Computed values

AlGaN2 [P3m1], 2 + 2 superlattice
functional: LDA
volume: 10.9 Å³/atom

Cd5Y [Cmmm]
functional: PBEsol
volume: 22.0 Å³/atom

Cr2Mn3In [P4/mmm]
functional: MACE-MPA-0 (machine-learned potential)
volume: 13.4 Å³/atom

CsAuHgSe2 [Cmme]
functional: PBEsol
volume: 30.5 Å³/atom